Computed values

Compound  Symmetry  Case  Functional  Remark  Result
Ti$_{2}$GaAl  No. 47  -  PBE  -  density of states within about 0.4 eV of the Fermi energy 0.829 states/eV per atom; Voigt–Reuss–Hill shear modulus 70.06 GPa; VRH Young's modulus 175.3 GPa
Chevrel-phase BaMo$_{6}$S$_{8}$  -  Bi$_{Mo}$ defect, Bi doping level: 16.7%  r2SCAN  -  density of states within about 0.4 eV of the Fermi energy 0.351 states/eV per atom
PbNi$_{3}$SnS$_{2}$  No. 166  -  PBE  doubtful  density of states within about 0.4 eV of the Fermi energy 0.483 states/eV per atom
In$_{2}$BiF  No. 129  Se$_{Bi}$ defect, Se doping level: 25%  r2SCAN+D4  doubtful  density of states within about 0.4 eV of the Fermi energy 0.242 states/eV per atom
Ge$_{2}$InSbTe$_{5}$  No. 156  neutral V$_{In}$ defect, calculated in a cell of 36 atoms  rVV10  doubtful  density of states within about 0.4 eV of the Fermi energy 0.374 states/eV per atom
TiNiSi$_{2}$  No. 123  Sc$_{Ti}$ defect, 1-in-8 replacement  PBE  -  density of states within about 0.4 eV of the Fermi energy 0.531 states/eV per atom
HfSiTe  No. 129  Zr$_{Hf}$ defect, Zr doping level: 25%  LDA  -  density of states within about 0.4 eV of the Fermi energy 0.240 states/eV per atom
MgHfB4  Pmmm  -  PBE  -  density of states within about 0.4 eV of the Fermi energy 0.210 states/eV per atom
Al$_{4}$HfZrC$_{5}$  No. 160  neutral Hf$_{Al}$ defect (site 2 of 4), calculated in a cell of 33 atoms  r2SCAN  -  density of states within about 0.4 eV of the Fermi energy 0.103 states/eV per atom
PtPdCd$_{2}$  No. 12  -  PBE  -  density of states within about 0.4 eV of the Fermi energy 0.464 states/eV per atom
TiTaNb$_{2}$C$_{2}$  No. 156  vanadium at the tantalum position, 1-in-4 replacement  TPSS  -  density of states within about 0.4 eV of the Fermi energy 0.598 states/eV per atom
phi-AgIn2  I4/mcm  -  PBE  -  density of states within about 0.4 eV of the Fermi energy 0.400 states/eV per atom